MgZn₂In₂O₆ (space group R3m); r2SCAN+rVV10; calculated max. energy gap near EF: 1.339 eV; calculated energy of the lowest unoccupied state relative to the highest occupied state: 1.339 eV
HfVO₄, film with its surfaces parallel to the (010) planes, approximately 13 Å in thickness, {110}-oriented in the parent tetragonal frame, sulfur in place of the outermost oxygen; GGA-PBEsol; electronic density of states near the Fermi level (within about 0.2 eV): 0.543 states/eV per atom; electron spin polarization in an energy window around EF: 96.45 %; maximum spin magnetic moment on a single atom: 0.998 Bohr magnetons
(112̄0)-oriented CuFe surface (space group R3̄m), slab thickness = 6.2 Å; EAM (force field); E_surf: 1.70 J/m²
(010)-oriented Ti₂SiGe surface (space group P6̄m2), slab thickness = 3.5 Å; optB88-vdW (remark: doubtful: it includes the strain energy of another functional's geometry); E_surf: 1.59 J/m²